First-principles data

WC run on Al2O6W (space group P42/mnm, no. 136), vanadium on the tungsten site, substitution level 1/4 (remark: doubtful: it includes the strain energy of another functional's geometry) finished: substitution energy = 2.0 eV
DFT (PBEsol) run on Nb3Au (space group Pm-3n), Ge substituting for Au, 1 in 8 finished: substitution energy = -0.9 eV
MACE-MPA-0+D3(BJ) (machine-learned potential) run on Al2CNb3 (space group P4132, no. 213), nickel on the aluminum site, substitution level 1/8 finished: substitution energy = 0.0 eV
r²SCAN+rVV10 run on Cu2MgZn10 (space group P-1, no. 2), platinum on the copper site (site 2 of 2), substitution level 1/4 finished: substitution energy = -1.2 eV
r²SCAN+SOC run on B20 AlPt, tin on the platinum site, substitution level 1/16 (remark: doubtful: it includes the strain energy of another functional's geometry) finished: substitution energy = 3.9 eV
vdW-DF-cx run on Sc8CAs3S3 (space group R-3m), Ge substituting for As, 1 in 6 (remark: doubtful: it includes the strain energy of another functional's geometry) finished: substitution energy = 1.3 eV
r2SCAN meta-GGA run on Si11C (space group Pmm2), Bi substituting for Si (site 5 of 7), 1 in 44 finished: substitution energy = 1.7 eV
SevenNet-0 (machine-learned potential) run on TiCu2Al (space group Fm-3m), Ge substituting for Ti, 1 in 8 finished: substitution energy = 1.7 eV
DFT-LDA run on MoS8TiW2 (space group P3m1, no. 156), antimony on the molybdenum site, substitution level 1/4 (remark: doubtful: it includes the strain energy of another functional's geometry) finished: substitution energy = 5.9 eV
MACE-MPA-0 (machine-learned potential) run on Ta3In (space group Pm-3n), Ag substituting for In, 1 in 8 finished: substitution energy = 0.4 eV
HSE06 hybrid DFT run on CuNiRu (space group P3m1, no. 156), silver on the ruthenium site, substitution level 1/9 (remark: doubtful) finished: substitution energy = 0.5 eV
HSE06 hybrid DFT run on Cu2O2ScSe2Y (space group P4mm, no. 99), calcium on the yttrium site, substitution level 1/4 (remark: doubtful: it includes the strain energy of another functional's geometry) finished: substitution energy = 2.2 eV
HSE06 hybrid DFT run on ordered RhIn0.2Al0.8 (space group P4/mmm, no. 123), zinc on the aluminum site (site 1 of 2), substitution level 1/16 finished: substitution energy = 1.2 eV
DFT (PBEsol) run on CoO2Rb5Te (space group P4/mmm, no. 123), barium on the rubidium site (10-fold site), substitution level 1/20 finished: substitution energy = -0.2 eV
DFT (PBEsol) run on AlCTi2 MAX phase (space group P63/mmc, no. 194), tin on the titanium site, substitution level 1/16 finished: substitution energy = 3.4 eV
BEEF-vdW run on Cl2Cu2O5Te2 (space group P-4, no. 81), bromine on the chlorine site, substitution level 1/8 (remark: not the ground state; doubtful: it includes the strain energy of another functional's geometry) finished: substitution energy = 0.3 eV
HSE06 hybrid DFT run on NbNi2Zn3 (space group P4/mmm, no. 123), platinum on the nickel site, substitution level 1/8 finished: substitution energy = -0.9 eV
PET-MAD-S 1.6 (machine-learned potential) run on Hg3Y (space group P63/mmc, no. 194), gold on the mercury site, substitution level 1/18 finished: substitution energy = -0.4 eV
r2SCAN meta-GGA run on AgAsS (space group Pnma, no. 62), selenium on the arsenic site, substitution level 1/8 (remark: doubtful) finished: substitution energy = 0.8 eV
SCAN run on As2Ga3InP2 (space group Pmm2, no. 25), tin on the indium site (next to 2 As and 2 P), substitution level 1/4 (remark: doubtful: it includes the strain energy of another functional's geometry) finished: substitution energy = 1.5 eV
HSE06 hybrid DFT run on TaPtSe2Te2 (space group P-3m1), Bi substituting for Se, 1 in 8 (remark: doubtful: it includes the strain energy of another functional's geometry) finished: substitution energy = 0.6 eV
DFT (PBEsol) run on Co2Ni3Pd3 (space group Cm, no. 8), platinum on the palladium site (next to 2 Co, 5 Ni and 5 Pd), substitution level 1/9 finished: substitution energy = -0.2 eV
SevenNet-l3i5 (machine-learned potential) run on MnMoTa2 (space group P4/mmm, no. 123), niobium on the tantalum site, substitution level 1/16 finished: substitution energy = 0.1 eV
DFT (PBEsol) run on BaSb3 (space group C2/m, no. 12), silicon on the antimony site (3-fold site), substitution level 1/24 finished: substitution energy = 0.6 eV